the gas-phase dissociative ionization e⁻ + SiMe3(OAc) → SiMe3⁺ + OAc + 2 e⁻ was studied in r2SCAN-D4//ωB97X-D3(BJ) (remark: not checked against measurements), where its 0 K thermochemical limit for the reaction equals 11.09 eV.

Within r2SCAN-D4//ωB97X-D3(BJ), the SiH(SH) + H⁻ channel of DEA to gaseous SiH2(SH) (remark: not checked against measurements) is found to have a 0 K thermochemical limit for the reaction of 1.80 eV.

the Ta(CF3)F3⁺ (rearranged) + F + 2e⁻ channel in the electron ionization of gas-phase Ta(CF3)F4 was studied in ωB97M-V//ωB97X-D3(BJ) (remark: not checked against measurements), where its 0 K thermochemical limit for the reaction equals 12.64 eV.

Within ωB97M-V//ωB97X-D3(BJ), dissociative electron ionisation of an isolated WF2Cl3 molecule into WFCl3⁺, atomic fluorine and 2 outgoing electrons (remark: not checked against measurements) is found to have a 0 K thermochemical limit for the reaction of 12.83 eV.

Within CCSD(T)//ωB97X-D3(BJ), the electron-induced breakup of a free As(OH) molecule into atomic arsenic, the OH⁺ cation and 2 outgoing electrons (remark: not checked against measurements) is found to have a 0 K thermochemical limit for the reaction of 16.05 eV.

Within B2GP-PLYP-D3(BJ)//ωB97X-D3(BJ), the gas-phase dissociative ionization e⁻ + Sn(iPr)(NMe2) → Sn(iPr)⁺ + NMe2 + 2 e⁻ (remark: not checked against measurements) is found to have a 0 K thermochemical limit for the reaction of 9.34 eV.

the gas-phase ion-pair formation e⁻ + Zn(OtBu) → Zn⁺ + OtBu⁻ + e⁻ was studied in B2GP-PLYP-D3(BJ)//ωB97X-D3(BJ) (remark: not checked against measurements), where its 0 K thermochemical limit for the reaction equals 8.82 eV.

the gas-phase electron-impact dissociative ionization e + MoO2Cl2(OH2) → MoO2Cl2⁺ + H2O + 2e was studied in ωB97M-V//ωB97X-D3(BJ) (remark: not checked against measurements), where its 0 K thermochemical limit for the reaction equals 12.02 eV.